{"formula": "PdCaO3", "sg": "P6_3/mmc", "case": "at 12 GPa", "xc": "DFT-LDA", "hole mass (harmonic mean over directions) [m_e]": 1.814}
{"formula": "3R-Lu2CCl2", "xc": "r2SCAN+D4", "hole mass (harmonic mean over directions) [m_e]": 1.012}